DFT results

With vdW-DF-cx, we obtain for orthorhombic ScBr2F (space group Immm) a net moment of 0.00 μB/atom.